Calculated properties

- CsTlSn2O3 (P213): r2SCAN formation energy -1.3 eV/atom
- Au₇Hf₂Y (Pmmn): r2SCAN formation energy -0.6 eV/atom
- Ta₂Ti₂Pb₄O₁₃ (C222₁): HSE06 formation energy -2.4 eV/atom
- Zn₂MgSe₃ (Cmc2₁): HSEsol formation energy -1.0 eV/atom
- VS (P2/m): r2SCAN formation energy -0.7 eV/atom [observed: VS (phase not stated): formation enthalpy -45 kcal/mol, or -0.976 eV/atom (298 K)]
- WIr2 (Pbcm): r2SCAN formation energy -0.3 eV/atom
- Fe₇Ba₆O₁₆Cl (I4̄2d): r²SCAN+U+rVV10 formation energy -2.3 eV/atom
- Hg₃Te₂Se (C2): r²SCANh formation energy -0.2 eV/atom